First-principles data

At the mBEEF level, SrCaMgP2 [Cmc21] shows a formation energy of -1.23 eV/atom.
According to optB86b-vdW, La<sub>2</sub>IrGaSb (lanthanum iridium gallium antimonide) [P4/mmm, tetragonal] (remark: doubtful: it includes the strain energy of another functional's geometry) has a formation energy of -0.79 eV/atom.